gas-phase reaction ZnCl(NHMe) → ZnHCl + HN=CH2; PBE0-D3(BJ) (remark: not checked against measurements); activation enthalpy at 298 K (one step) 181.2 kJ/mol; activation entropy at 298 K and 1 bar (one step) -14 J/(mol K)
gas-phase dissociative electron attachment e⁻ + SiF3(OiPr) → SiF2(OiPr) + F⁻; ωB97M-V//ωB97X-D3(BJ) (remark: not checked against measurements); thermochemical threshold energy at 0 K 3.73 eV
amorphous In-Ga-Zn-O (In:Ga:Zn = 3:2:1), 12 non-hydroxyl O atoms (those within 4 Å of the defect) at interstitial H (charge +1; as a hydroxyl; nearest metals In at 2.5 Å, In at 2.7 Å, In at 2.7 Å, In at 2.9 Å and Ga at 2.9 Å); r2SCAN meta-GGA (remark: not checked against measurements; a learned potential made the glass; without the cell's charged background, about 0.2 eV higher per unit of positive charge); mean initial-state O 1s binding-energy shift (relative to the same atoms without the defect) 0.11 eV
oxidation of the Ge-H bond in the SiGe cluster model Ge(SiH₃)F₂-H by aqueous peracetic acid, 3 extra explicit H2O, [etchant] = 1 M, multistep oxidation pathway; r2SCAN-D4/SMD//B3LYP-D4 (remark: this method missed its lab check); Gibbs energy of the reactant complex relative to the separated reactants (25 °C) 20.9 kJ/mol; Gibbs energy of the intermediate relative to the separated reactants (adduct, 25 °C) 26.1 kJ/mol; Gibbs energy of the second transition state relative to the separated reactants (H-O forms, Ge-H breaks, O-O breaks and H transfer, 25 °C) 79.6 kJ/mol; Gibbs energy of the product complex relative to the separated reactants (25 °C) -363.9 kJ/mol
L12 Pd3Sn (space group Pm-3m), r2SCAN structure; LAK + Boltzmann transport with a constant mean free path (remark: not checked against measurements); transverse orbital magnetoresistance Δρ/ρ (averaged over three axes, with field times mean free path at 100 T nm) 2.2 %; transverse orbital magnetoresistance Δρ/ρ (averaged over three axes, with field times mean free path at 1000 T nm) 89 %; longitudinal orbital magnetoresistance Δρ/ρ (averaged over three axes, with field times mean free path at 100 T nm) 1.8 %; longitudinal orbital magnetoresistance Δρ/ρ (averaged over three axes, with field times mean free path at 1000 T nm) 54 %
alpha-GeSe (space group Pnma), interstitial N; HSE06 hybrid DFT (remark: a charge may not be stable; a lower state may be missing; this method missed its lab check); lowest stable charge -3 e
titanium boride TiB₂ (space group P6/mmm), vacancy-mediated migration of tungsten, occupying the Ti lattice site, associated with a missing Ti atom; r2SCAN meta-GGA (remark: not checked against measurements; may not be converged with the cell's size); solute-vacancy binding energy (positive if they attract) 0.57 eV
zinc-blende GaAs (space group F-43m), Mg on Ga's site; HSE06 hybrid DFT (remark: not checked against measurements); highest stable charge 0.00 e; lowest stable charge -1 e
diamond cubic Si (space group Fd-3m), Zn on Si's site next to interstitial C, charge -1, spin 1/2, about C2v symmetry, nucleus: Si with 4 Si at 2.34 to 2.36 Å, 5.2 Å from the atom with the most spin, mean of 4 alike; HSE06 hybrid DFT (remark: a lower, rearranged state exists; the isotropic part lacks core polarization); isotropic ²⁹Si hyperfine coupling a -15.9 MHz; axial ²⁹Si hyperfine coupling b (A∥ = a + 2b) -1.37 MHz
dissociative electron attachment to gas-phase WS₂ yielding WS⁻ + S; CCSD(T)//ωB97X-D3(BJ) (remark: not checked against measurements; a ground state's spin is unsure); thermochemical threshold energy at 0 K 3.53 eV
V_O defect in the interface region of a-Al₂O₃ on a-In₃GaZn₂O₈, 0.4 Å from interface 2 in a-Al₂O₃, coordinated by 2 Al and 2 Zn; HSE06 hybrid DFT (remark: one site in one model; one charge is only metastable; a lower structure may be missing; this method missed its lab check); transition level above valence band of amorphous Al2O3 (+2/0) 3.83 eV; transition level below conduction band of amorphous Al2O3 (+2/0) 1.61 eV
SiH2F2 adsorbed on Si-terminated NiSi2(111); r2SCAN+rVV10//rev-vdW-DF2 (remark: the same calculation in rev-vdW-DF2 missed its lab check); adsorption energy (negative if bound) -0.24 eV; formation energy (against HF(g), SiH4(g) and H2(g)) -2.84 eV
single Ru adatom on the Ir(110) surface; r2SCAN+rVV10 (remark: this method missed its lab check on metal adatoms; the program warned about an electronic state; functionals disagree on its spin; the slab's magnetism may be an artefact); adsorption energy from the free atom (negative if bound) -6.147 eV
Ce-doped tetragonal ZrO₂ (P42/nmc) with 6.25% of the cation sites substituted, in-plane lattice fixed to the polar phase's (111) plane at 0% biaxial strain, most stable orientation of this phase, one Zr₃₀Ce₂O₆₄ special quasirandom structure; HSE06 on r2SCAN+rVV10 geometries (remark: not checked against measurements); highest filled level relative to the polar Pca21 film's (aligned at the anions) -0.21 eV; lowest empty level relative to the polar Pca21 film's (aligned at the anions) 0.10 eV
dissociative electron attachment to gas-phase WHF₄ yielding WF₄⁻ + H; PBE0-D3(BJ)//ωB97X-D3(BJ) (remark: not checked against measurements); thermochemical threshold energy at 0 K 0.38 eV
gas-phase dissociative electron attachment e⁻ + SiHMeCl → SiHMe + Cl⁻; CCSD(T)//ωB97X-D3(BJ) (remark: not checked against measurements); thermochemical threshold energy at 0 K 0.17 eV